DFT results

sapphire (Al₂O₃), F_O-Zr_Al, charge -1, spin 1/2, about C1 symmetry, nucleus: F with 1 Al at 1.73 Å and 1 Zr at 2.11 Å, part of the defect, 2.11 Å from the atom with the most spin; PBEsol on HSE06 geometries; net spin on the atom (in its Voronoi cell) 0.066 electrons